Task: estimate the r²SCAN result for BaSbO3 (R-3, no. 148).
Answer: occupation n_5p per Ba atom 5.9, centre of gravity of the occupied Ba 5p states with respect to the top of the valence band -12.71 eV, occupation n_5s per Sb atom 1.2, centre of gravity of the occupied Sb 5s states with respect to the top of the valence band -7.51 eV, occupation n_5p per Sb atom 1.2 and centre of gravity of the occupied Sb 5p states with respect to the top of the valence band -6.02 eV

Q: What does r²SCAN+rVV10 give for AsTe2 (C2/m, no. 12)?
A: The orbital-resolved DOS at EF for As 4s (eV⁻¹ per As atom) is 0.058, the orbital-resolved DOS at EF for As 4p (eV⁻¹ per As atom) is 0.19, the orbital-resolved DOS at EF for Te 5s (eV⁻¹ per Te atom) is 0.015 and the orbital-resolved DOS at EF for Te 5p (eV⁻¹ per Te atom) is 0.41.

Q: What does r²SCAN give for Cu7Si2 (P-3m1)?
A: The real part of the dielectric function at 633 nm is -2.1 and the imaginary part of the dielectric constant at a wavelength of 633 nm is 6.5.

Q: What does r²SCAN give for YMg2Pd (Cmcm, no. 63)?
A: The C44 is 32.0 GPa, the C55 is 52.0 GPa and the C66 is 23.9 GPa.

Task: estimate the r²SCAN result for K3Sc3TcO8 (R-3m, no. 166).
Answer: DOS effective mass md* of the conduction band 4.7 m_0, 300 K effective density of conduction-band states NC 2.5e+20 cm⁻³, separation between the lowest conduction band and the next one of the same spin 0.10 eV, hole effective mass 3.5 m_0, valence band DOS mass 4.7 m_0 and Nv at 300 K 2.6e+20 cm⁻³

Q: What does r²SCAN+rVV10 give for C11H11N3 (C2)?
A: The average Bader volume per C atom is 10.5 Å³, the average Bader volume per H atom is 5.7 Å³ and the average Bader volume per N atom is 15.3 Å³.

Task: estimate the r²SCAN result for NiCu4Sn (Pmmn, no. 59).
Answer: imaginary part of the interband dielectric function at 0.5 eV 79, imaginary part of the interband dielectric function at 0.75 eV 35, imaginary part of the interband dielectric function at 1 eV 21, imaginary part of the interband dielectric function at 1.25 eV 17, imaginary part of the interband dielectric function at 1.5 eV 17 and imaginary part of the interband dielectric function at 2 eV 16

Q: What does r²SCAN+rVV10 give for Sn3Te2Se (Immm, no. 71)?
A: The C11 is 91.0 GPa, the C12 is 5.1 GPa, the C13 is 53.0 GPa, the C22 is 134 GPa, the C23 is 3.9 GPa and the C33 is 90.2 GPa.

Q: What does r²SCAN give for Ti2Mn2RhIrSi2 (P-4m2)?
A: The compression modulus is 249 GPa.

Task: estimate the r²SCAN result for PrSbO4 (P21/c).
Answer: shear modulus 51.8 GPa, elastic modulus (E) 130 GPa, Poisson's ratio ν 0.25, ρ 6.27 g/cm³, K 75.1 GPa and A^U 0.88

Task: estimate the r²SCAN result for Ca2Zn4Ga3Si (P-4m2, no. 115).
Answer: plasma frequency 5.44 eV, Fermi velocity vF (rms) 8.00 ×10⁵ m/s, ρ·λ 14.0 ×10⁻¹⁶ Ω m², minimum plasma frequency 4.14 eV, maximum plasma frequency 5.98 eV and resistivity scaling figure of merit ρλ for the best axis 12.0 ×10⁻¹⁶ Ω m²

Q: What does r²SCAN give for VCrPd (P4/nmm, no. 129)?
A: The magnetic moment is 0.00 Bohr magnetons per atom.